First-principles data

Na2SiAsP (Ima2) by PBEsol+D3 (remark: doubtful: it includes the strain energy of another functional's geometry) → ΔH_f -0.40 eV/atom
PbHg2ZnTe4 (I-4) by DFT (LDA) (remark: doubtful: it includes the strain energy of another functional's geometry) → ΔH_f -0.14 eV/atom
Ga2AlPAs2 (Imm2) by PET-OMAD-S (machine-learned potential) → ΔH_f -0.38 eV/atom
CdTiN2 (I-42d) by DFT-PBEsol → ΔH_f -0.77 eV/atom
COTe (R3m) by HSE06+D3(BJ) → ΔH_f -0.02 eV/atom
Fr2PdF5 (P4/mmm) by PET-MAD-S 1.6 (machine-learned potential) → ΔH_f -2.42 eV/atom
Nb4TaC5 (I4/m) by PET-OMAD-S (machine-learned potential) → ΔH_f -0.64 eV/atom
TaSn (F-43m) by WC → ΔH_f 1.61 eV/atom
Ru4NiSi5 (C2/m) by DFT (LDA) (remark: doubtful: it includes the strain energy of another functional's geometry) → ΔH_f -0.56 eV/atom
Sr2Ti2Bi2OF2 (I4/mmm) by r²SCAN+rVV10 → ΔH_f -2.39 eV/atom
Au2CoGeS4 (Pmn21) by DFT-PBEsol (remark: not the ground state) → ΔH_f -0.11 eV/atom
MgHgCdS3 (P3m1) by DFT (LDA) → ΔH_f -0.87 eV/atom
Na4SeO5 (I4) by DFT-HSE06 → ΔH_f -1.35 eV/atom
Lu3Zn4Si2 (P-62m) by DFT-r2SCAN → ΔH_f -0.59 eV/atom
ZnScAlSe2Te2 (C2) by DFT-r2SCAN → ΔH_f -0.95 eV/atom
KAgZnO2 (C2/m) by GAM (remark: doubtful: it includes the strain energy of another functional's geometry) → ΔH_f -0.73 eV/atom